DFT results

## (11-20)-oriented CaHgBr2 surface (R-3m, No. 166), 10.4 Å film
HSE12s+SOC results
remark: doubtful: the result may owe much to the strain of another method's geometry
electron affinity: 2.40 eV

## SrPd4Si2 (P42/mnm, No. 136), B_i⁰ defect, 28-atom cell
r2SCAN results
density of states within about 0.4 eV of the Fermi level: 0.424 states/eV per atom